Calculated properties

NaCl-type NaBr (-0.75% biaxial strain in the (111) plane) was studied in r2SCAN+D3(BJ), where its ΔE vs. the undeformed cell equals 0.371 meV/atom and its direction-averaged in-plane stress σip (positive for tension) equals -0.316 GPa.
GeSi2O6 [No. 21] (-3% biaxial strain in the (001) plane) was studied in MACE-MPA-0+D3(BJ) (machine-learned potential), where its ΔE vs. the undeformed cell equals 9.459 meV/atom and its direction-averaged in-plane stress σip (positive for tension) equals -3.405 GPa.
cubic Laves phase Au2Pb (+2% biaxial strain in the (001) plane) was studied in PET-OMat-S (machine-learned potential), where its ΔE vs. the undeformed cell equals 0.608 meV/atom and its direction-averaged in-plane stress σip (positive for tension) equals 0.343 GPa.
3C-SiC (-1% biaxial strain in the (001) plane) was studied in PET-MAD-S 1.6+D3(BJ) (machine-learned potential), where its ΔE vs. the undeformed cell equals 2.575 meV/atom and its direction-averaged in-plane stress σip (positive for tension) equals -4.094 GPa.
Within PET-OMAD-S (machine-learned potential), Si-II (+1.2% uniaxial strain along [110]) is found to have a ΔE vs. the undeformed cell of 1.005 meV/atom and an axial stress under uniaxial loading (tensile positive) of 1.811 GPa.
Within LDA, ordered Si0.5Ge0.5 [No. 156] (-1% uniaxial strain along [1-100]) is found to have a ΔE vs. the undeformed cell of 1.131 meV/atom and an axial stress under uniaxial loading (tensile positive) of -1.643 GPa.
Within PBE, YPt2Ga2 [No. 139] (-1.5% biaxial strain in the (110) plane) (remark: doubtful) is found to have a ΔE vs. the undeformed cell of 2.087 meV/atom.
ordered In0.5Ga0.5Sb [No. 156] (+2% biaxial strain in the (0001) plane, other dimensions held) was studied in PBEsol, where its ΔE vs. the undeformed cell equals 8.130 meV/atom and its direction-averaged in-plane stress σip (positive for tension) equals 2.023 GPa.
orthorhombic perovskite MgGeO3 (+0.5% biaxial strain in the (001) plane) was studied in SevenNet-l3i5 (machine-learned potential), where its ΔE vs. the undeformed cell equals 0.551 meV/atom and its direction-averaged in-plane stress σip (positive for tension) equals 1.836 GPa.
A sheet of W2Se3Te (+1.5% uniaxial strain in its plane, at right angles to a shortest lattice vector) was studied in PET-OMat-S (machine-learned potential), where its ΔE vs. the undeformed cell equals 2.163 meV/atom and its uniaxial membrane stress (negative in compression) equals 1.408 N/m.
Within PBEsol, Mo3TlTe3 [P63/m] (-1% biaxial strain in the (10-10) plane) is found to have a ΔE vs. the undeformed cell of 2.174 meV/atom and a direction-averaged in-plane stress σip (positive for tension) of -1.349 GPa.
Within CHGNet 0.3.0 (machine-learned potential), LiMg6GaO8 [No. 123] (+2% uniaxial strain along [110], other dimensions held) is found to have a ΔE vs. the undeformed cell of 2.673 meV/atom and an axial stress under uniaxial loading (tensile positive) of 4.508 GPa.